Formula, Space group, Functional, Magnetization M [μ_B/atom]
Ba2Ca6Pt, No. 225, DFT (r2SCAN), 0.10